When orthorhombic C4H6FeO6 in P212121 is calculated with r2SCAN+U+rVV10, the energy above the hull (EAH) is 116 meV per atom and the density ρ is 2.22 g cm⁻³.
We ran r²SCAN on orthorhombic Cu2Ga9Y3 in Immm and found that its 4p orbital population per Ga atom (occupied states) is 2.2 and its DOS-weighted average of E − EF over occupied Ga 4p states is -3.72 eV.
When Y5Ni2Bi in I4/mcm is calculated with r²SCAN, the spectral extent of optical hyperbolicity is 0.00 eV and the mean interband ε″ (800–2500 nm) is 35.
We ran r²SCAN on orthorhombic Ga12Mg5Ni2 in Cmmm and found that its formation energy from the elements is -0.16 eV/atom.
We ran r2SCAN+rVV10 on monoclinic Rb3S3Zr in C2/m and found that its 4p orbital population per Rb atom (occupied states) is 6.0, its DOS-weighted average of E − E_VBM over occupied Rb 4p states is -12.90 eV, its 4d orbital population per Zr atom (occupied states) is 3.0, its 3p orbital population per S atom (occupied states) is 5.0 and its DOS-weighted average of E − E_VBM over occupied S 3p states is -3.82 eV.
We ran r²SCAN on orthorhombic NaO4SiYb in Pnma and found that its E_VBM − E_VBM(opposite spin) is 0.33 eV and its energy of the other spin channel's band edge above the conduction band minimum is 3.73 eV.
We ran r2SCAN shifted to the HSE06 gap on trigonal CrO6PaPt in P-31c and found that its absorption threshold for vertical transitions at α = 1 μm⁻¹ is 3.44 eV, its calculated onset energy in excess of the band gap Eg is 0.17 eV, its absorption threshold for vertical transitions at α = 10 μm⁻¹ is 3.66 eV, its direct optical absorption coefficient α at λ = 589 nm is 0.00 per μm and its photovoltaic efficiency limit of a 0.5 μm film from direct optical transitions is 1.5 %.
We ran r²SCAN on cubic Cu4ErPd in F-43m and found that its optical reflectivity R at 450 nm is 57 %, its optical reflectivity R at 550 nm is 48 %, its optical reflectivity R at 633 nm is 52 % and its optical reflectivity R at 650 nm is 51 %.
We ran r²SCAN on orthorhombic GaIr2Ni5 in Fmmm and found that its imaginary part of the dielectric constant due to interband transitions at 0.5 eV is 108, its imaginary part of the dielectric constant due to interband transitions at 0.75 eV is 85, its imaginary part of the dielectric constant due to interband transitions at 1 eV is 62, its imaginary part of the dielectric constant due to interband transitions at 1.25 eV is 46, its imaginary part of the dielectric constant due to interband transitions at 1.5 eV is 37 and its imaginary part of the dielectric constant due to interband transitions at 2 eV is 26.
We ran r2SCAN+U on Ni3(PO4)2 in P-1 and found that its magnetic moment is 0.00 Bohr magnetons per atom.
When monoclinic BaF8Pd2 in C2/m is calculated with r2SCAN shifted to the HSE06 gap, the long-wavelength limit of the optical refractive index n∞ is 1.86, the high-frequency dielectric constant ε∞ is 3.47, the refractive index at 589 nm is 2.00, the static electronic birefringence is 0.449, the Δn at 589 nm is 0.710 and the absorption threshold for vertical transitions at α = 1 μm⁻¹ is 3.31 eV.
We ran r²SCAN on triclinic NiSe5Zn4 in P1 and found that its formation energy from the elements is -0.71 eV/atom.
We ran r2SCAN + spin-orbit coupling on tetragonal FeIrRhV in I-4m2 and found that its magnetocrystalline anisotropy constant is -2.01 MJ/m³ and its MCA energy is -0.34 meV per magnetic atom.
We ran r²SCAN on tetragonal AlPd4Sc5 in P4/mmm and found that its dip position in the reflection spectrum is 420 nm and its reflectance at the dip is 28 %.
We ran r2SCAN+rVV10 on monoclinic GaLaSe2 in Pm and found that its mean atomic volume is 24.6 A^3/atom.
We ran r²SCAN on tetragonal Fe2GaMn in P4/mmm and found that its formation energy from the elements is -0.11 eV/atom.
When triclinic BiO8PPb4 in P-1 is calculated with r2SCAN+rVV10, the average QTAIM atomic volume of Pb is 23.3 Å^3, the average QTAIM atomic volume of Bi is 20.5 Å^3, the average QTAIM atomic volume of P is 2.8 Å^3 and the average QTAIM atomic volume of O is 14.4 Å^3.
When Ca4Bi2O in P21/m is calculated with r2SCAN+rVV10, the 6s orbital population per Bi atom (occupied states) is 1.8, the DOS-weighted average of E − E_VBM over occupied Bi 6s states is -10.03 eV, the 6p orbital population per Bi atom (occupied states) is 4.9, the DOS-weighted average of E − E_VBM over occupied Bi 6p states is -1.43 eV, the 2p orbital population per O atom (occupied states) is 5.4 and the DOS-weighted average of E − E_VBM over occupied O 2p states is -3.91 eV.
When monoclinic GeTe3TlY in P21/m is calculated with r2SCAN+rVV10, the closest Ge–Te contact distance is 2.69 Å, the closest Y–Te contact distance is 3.05 Å and the closest Tl–Te contact distance is 3.38 Å.
When tetragonal AtCl4Rb in I4/mcm is calculated with r2SCAN+rVV10, the average net Bader charge per Rb atom is 0.87 e, the average net Bader charge per At atom is 1.38 e and the average net Bader charge per Cl atom is -0.56 e.
We ran r2SCAN + spin-orbit coupling on monoclinic C13H16O3 in P21 and found that its hole-band spin splitting is 0.00 meV and its conduction-band spin splitting is 0.00 meV.
We ran HSE on tetragonal AgGeInS4 in I-4 and found that its calculated min. direct gap is 2.82 eV and its calculated energy gap including spin-orbit interaction is 2.76 eV.
We ran r²SCAN on Ba3Lu2O7 in I4/mmm (remark: metallic, and in good metals electrons carry most of the heat) and found that its bulk modulus divided by modulus of rigidity is 1.83, its longitudinal sound velocity is 4.94 km/s, its transverse elastic wave velocity vt is 2.78 km/s, its average speed of sound is 3.09 km/s, its Debye temperature (ΘD) is 360 K and its κ_min is 0.89 W/(m·K).
When Zr2Se3S3 in Pm is calculated with r2SCAN+rVV10, the hole eff. mass (b direction) is 0.19 mₑ, the hole band mass in a direction inclined at 16° to [100] is 2.2 mₑ and the m* of holes at 16° from the normal to (001) is 4.5 mₑ.